RPBE//rev-vdW-DF2 run on H2O* dissociation into OH* and H* on the Si-terminated (112) surface of tetragonal WSi2 with 14.5 preadsorbed O atoms per nm², periodic surface cell of 1.24 square nanometres (remark: the surface itself rearranges; the layer rearranges into a lower form than its reference; the layer rearranges into a higher form than its reference, and a lower one may exist; the layer has a lower arrangement that the search missed; may include a further rebuilding of the surface; only an estimate, as no saddle converged) finished: reverse activation energy relative to the separately adsorbed products = 2.52 eV
RPBE//rev-vdW-DF2 run on CH3CH2OH* → CH3CH2O* + H* on Ir(111) precovered with 1.9 hfac nm⁻², 1.61 nm² cell, hfac: hexafluoroacetylacetonate finished: reverse activation energy relative to the separately adsorbed products = 0.32 eV
rev-vdW-DF2 run on Mo(PF3)6* → Mo(PF3)5* + PF3* on Mo(110) precovered with 6.8 O atoms/nm², periodic surface cell of 1.75 square nanometres (remark: this method missed its lab check on clean surfaces' barriers; a bond is so stretched that an adsorbate may be little more than its pieces) finished: reverse activation energy relative to the separately adsorbed products = 2.24 eV
RPBE//rev-vdW-DF2 run on reaction HCl* → Cl* + H* on Si-terminated PtSi(011) (axes b < a < c) precovered with 6.3 Cl per nm², periodic surface cell of 1.58 square nanometres (remark: the layer rearranges into a higher form than its reference, and a lower one may exist; the surface itself rearranges) finished: reverse activation energy relative to the separately adsorbed products = 0.80 eV
rev-vdW-DF2 run on reaction Si2H6* → 2 SiH3* on Ni-terminated δ-Ni2Si(100) (axes b < a < c) precovered with 13.4 Si per nm², periodic surface cell of 1.05 square nanometres (remark: this method missed its lab check on clean surfaces' barriers; the surface itself rearranges) finished: reverse activation energy relative to the separately adsorbed products = 2.72 eV
RPBE//rev-vdW-DF2 run on the reaction HI* → H* + I* on Ru(0001) precovered with 3.1 Me-amd per nm², 1.59 nm² cell, Me-amd: N,N'-dimethylacetamidinate (remark: the saddle is mainly another motion than the bond's breaking) finished: reverse activation energy relative to the separately adsorbed products = 2.90 eV
RPBE//rev-vdW-DF2 run on C2H4* → 2 CH2* on Si-terminated NiSi2(111) with 15.6 nm⁻² of preadsorbed Si, periodic surface cell of 1.15 square nanometres (remark: the surface itself rearranges; an adsorbed state may be short-lived; the products may have a lower form, or attract) finished: reverse activation energy relative to the separately adsorbed products = 1.46 eV
optB88-vdW//rev-vdW-DF2 run on the reaction SiH2I2* → SiHI2* + H* on Co/Si-terminated CoSi(100) precovered with 0.6 iPr-dad per nm², 1.56 nm² cell, iPr-dad: 1,4-diisopropyl-1,4-diazabutadiene (remark: the same calculation in rev-vdW-DF2 missed its lab check on clean surfaces' barriers; an adsorbed state may be short-lived) finished: reverse activation energy relative to the separately adsorbed products = 0.62 eV
RPBE//rev-vdW-DF2 run on the reaction SiF4* → SiF3* + F* on Si-terminated NbSi2(10-12) precovered with 5.2 Cl per nm², 1.53 nm² cell finished: reverse activation energy relative to the separately adsorbed products = 1.67 eV, transition-state energy referenced to the vapour-phase reactant = 1.62 eV, ΔEa,app (covered − clean), with gas-phase reference states = 0.66 eV
rev-vdW-DF2 run on Al(CH3)3* → Al(CH3)2* + CH3* on CH3-precovered (7.5 nm⁻²) Al/Ni-terminated NiAl(110), periodic surface cell of 0.94 square nanometres (remark: this method missed its lab check on clean surfaces' barriers; the layer rearranges into a higher form than its reference, and a lower one may exist; an adsorbed state may be short-lived; the layer rearranges into a lower form than its reference; the layer has a lower arrangement that the search missed; the barrier may be too high, as the path starts above the reactants' lowest state; the saddle has no imaginary mode on a rigid slab) finished: reverse activation energy relative to the separately adsorbed products = 0.88 eV
rev-vdW-DF2 run on SiHCl2–Cl bond-breaking step SiHCl3* → SiHCl2* + Cl* on Si-terminated Mo3Si(110) with 3.7 N(CH3)2 nm⁻² preadsorbed, periodic surface cell of 1.35 square nanometres (remark: this method missed its lab check on clean surfaces' barriers; the layer rearranges into a higher form than its reference, and a lower one may exist; the barrier may be too high, as the path starts above the reactants' lowest state; the search may have missed a lower arrangement of the layer; a lower path may have been missed; DFT didn't follow the whole path) finished: reverse activation energy relative to the separately adsorbed products = 2.10 eV
RPBE//rev-vdW-DF2 run on elementary step Si3H8* → SiH3SiHSiH3* + H* on NiSi(111) (Ni/Si termination, PF3 precoverage 2.6 nm⁻²), periodic surface cell of 1.16 square nanometres finished: reverse activation energy relative to the separately adsorbed products = 1.60 eV
RPBE//rev-vdW-DF2 run on the reaction Ir(CH2CHCH)* → Ir* + CH2CHCH* on Al/Ir-terminated IrAl(110) precovered with 5.9 Al(CH3) per nm², 1.02 nm² cell (remark: the saddle is mainly another motion than the bond's breaking) finished: reverse activation energy relative to the separately adsorbed products = 1.26 eV
optB88-vdW//rev-vdW-DF2 run on the reaction Si3H8* → SiH3SiHSiH3* + H* on Si-terminated CoSi2(111) precovered with 3.6 CO per nm², 1.12 nm² cell (remark: the same calculation in rev-vdW-DF2 missed its lab check on clean surfaces' barriers; an adsorbed state may be short-lived) finished: reverse activation energy relative to the separately adsorbed products = 1.10 eV
RPBE//rev-vdW-DF2 run on dissociation of adsorbed HCOOH into adsorbed CHOH and O on CO-precovered Rh(211) (9.4 CO per nm²), periodic surface cell of 1.07 square nanometres (remark: the barrier may be too high, as the path starts above the reactants' lowest state) finished: reverse activation energy relative to the separately adsorbed products = 1.21 eV, transition-state energy referenced to the vapour-phase reactant = 3.10 eV, ΔEa,app (covered − clean), with gas-phase reference states = 2.33 eV
rev-vdW-DF2 run on SiH2Cl2* → SiHCl2* + H* on Ru/Si-terminated CsCl-type RuSi(110) with 14.4 Si/nm² preadsorbed, periodic surface cell of 0.97 square nanometres (remark: this method missed its lab check on clean surfaces' barriers; the surface itself rearranges) finished: reverse activation energy relative to the separately adsorbed products = 1.18 eV